Calculated properties

ZnHgSb in P63mc by HSE06 (remark: doubtful) => density of electronic states g(E) within roughly 0.2 eV on either side of the Fermi level 0.405 states/eV per atom